Pt2PdSn6(10-10) surface (P-3m1), d_slab = 11.8 Å
functional: LDA
remark: doubtful: it includes the strain energy of another functional's geometry
γ_surf: 1.0 J/m²